Calculated properties

* Ga5Al3Sb7As (Pm): DFT-LDA (remark: doubtful: it includes the strain energy of another functional's geometry) alloy formation enthalpy from the Amm2 parent compounds Ga5Al3Sb8 and Ga5Al3As8 16.59 meV/atom